The reaction P-O + NH3 → P-NH2 + H-O of one molecule with one P-O bond in P-doped silica glass (PSG, atomic P/Si = 1/8, Si32P4O74 supercell) (at one 1.55 Å bond picked as typical, with the attacked P bonded to 4 O, and the leaving O to 1 P and 1 Si at an angle of 147° to the bond, before the molecule comes) was studied in r2SCAN+rVV10 (remark: the glass is a bond-switching model), where its Bader charge of the attacked P equals 3.77 e and its Bader charge of the leaving O equals -1.60 e. The reaction P=O + HF → P(F)-OH of one molecule with one P=O bond in borophosphosilicate glass with three B and two P to 14 Si (modelled as Si28B6P4O75) (at one 1.45 Å bond picked as typical, with the attacked P bonded to O at 1.45, O at 1.57, O at 1.57 and O at 1.58 Å, and the double bond's O to P at 1.45 Å, the 1st of 2 such, at the transition state) was studied in r2SCAN+rVV10 (remark: the glass is a bond-switching model), where its Bader charge of the attacked P equals 3.78 e, its Bader charge of the double bond's O equals -1.43 e, its Bader charge of the molecule's F equals -0.79 e and its Bader charge of the transferred H equals 0.69 e.